First-principles data

1. tetragonal La2NiAg in P4/mmm, no. 123: PBEsol Debye temperature from elastic constants 147.8 K